First-principles data

| Compound | Space group | Theory | V/N [Å3/atom] |
|---|---|---|---|
| AlMnTa | Imma, #74 | r2SCAN | 14.9 |
| VSnO₂ | P1̄, #2 | r²SCAN+U+rVV10 | 15.3 |
| Cu4HgSi2Te7 | C2 | r²SCAN+rVV10 | 26.7 |
| Sc4InN5 | P4/nmm | r2SCAN | 13.9 |